DFT results

Ba₂SeS in R3̄m, hole-type charge carriers | r²SCAN + spin-orbit coupling | highest power factor normalised by the relaxation time at 300 K: 23 ×10¹⁰ W/(m K² s) | highest power factor normalised by the relaxation time at 600 K: 53 ×10¹⁰ W/(m K² s) | highest power factor normalised by the relaxation time at 900 K: 71 ×10¹⁰ W/(m K² s)
Mg₂TiO₄ in P4₁22, hole-type charge carriers | HSE06 + spin-orbit coupling | highest power factor normalised by the relaxation time at 300 K: 17 ×10¹⁰ W/(m K² s) | highest power factor normalised by the relaxation time at 600 K: 21 ×10¹⁰ W/(m K² s) | highest power factor normalised by the relaxation time at 900 K: 23 ×10¹⁰ W/(m K² s)